| crystal | space group | functional | V/N [Å^3/atom] |
|---|---|---|---|
| KSi$_{18}$C$_{18}$H$_{12}$Br | P312, no. 149 | r²SCAN | 12 |